Computed values

barium zincate (BaZnO2) (Cmcm) by DFT-r2SCAN → mh* (∥ c) 0.82 m_e, hole effective mass along the a axis 5.0 m_e
C26H37ClO6SSi (P1) by r2SCAN+rVV10 → hole effective mass mh* at 8° from [100] 8.5 m_e, effective mass of holes at 8° to the ab-plane normal 33 m_e
C12H10Br2O3 (P-1) by r2SCAN+rVV10 → effective mass of holes at an angle of 21° to [110] 2.8 m_e, mh* (16° from c) 11 m_e, effective mass of holes at 28° to the bc-plane normal 24 m_e
C14H9ClN2 (P2_1) by r2SCAN+rVV10 → b-axis hole effective mass 2.9 m_e, effective mass of holes at 14° to the bc-plane normal 6.5 m_e, mh* (14° from c) 40 m_e